compound	space group	case	method	remark	solute-vacancy binding energy (positive if they attract) [eV]
W2C	P-31m	Pt migration by the vacancy mechanism, on W's site, paired with a vacancy of W	PBEsol on r²SCAN geometries	not checked against measurements	0.34
RuTi	Pm-3m, cubic	vacancy-assisted Nb migration, substitutional on the Ru site, paired with V_Ru	RPBE on r²SCAN geometries	not checked against measurements; a structure wasn't relaxed in its final electronic state	-0.10